Simulation summary

| crystal | symmetry | case | method | cubic-to-harmonic force ratio in percent at classical thermal displacements | Γ_4ph as a percentage of Γ_total for heat-carrying phonons | percentage of κ_lat carried by phonon coherences |
|---|---|---|---|---|---|---|
| Ca₃NF₃ | Pm-3m, no. 221 | absolute temperature 600 K | r2SCAN | 22 | 23 | 9 |
| WC-type MoC | - | absolute temperature 300 K | r2SCAN | 9 | 1 | 0.00 |
| CsTiBr₃ | C2/m, no. 12 | absolute temperature 300 K | r2SCAN+U+rVV10 | 25 | 22 | 14 |
| 4M-YSeF | - | absolute temperature 300 K | r2SCAN | 17 | 12 | 15 |
| EuI₂ | Pnma, no. 62 | absolute temperature 300 K | r2SCAN+rVV10 | 25 | 8 | 9 |
| LiYbP₄O₁₂ | C2/c, no. 15 | absolute temperature 600 K | r2SCAN | 18 | 21 | 40 |
| CoFeAlO₄ | P4₁22, no. 91 | absolute temperature 300 K | r2SCAN+U | 14 | 3 | 3 |
| Ni2TiO4 | Fd-3m | at 600 K | r2SCAN+U | 24 | 7 | 7 |